Calculated properties

With PBEsol at r2SCAN's lattice, we obtain for the vacancy-hydrogen pair (V$_\text{O}$–H$_\text{i}$) in alpha-Al$_2$O$_3$ (C1 geometry, q = -1) a bond length H-Al (the shortest at the defect) of 1.562 Å.

Calculations on the oxygen-hydrogen pair (O$_\text{As}$–H$_\text{i}$) in cubic AlAs (charge state 0, Cs symmetry) with HSE06 at r2SCAN's lattice (remark: further local modes may be missing) yield a bond length H-Al (the shortest at the defect, 64-site cell, one k-point) of 1.682 Å and a mean distance from O to 2 Al neighbours (for the defect's O, 64-site cell, one k-point) of 1.875 Å.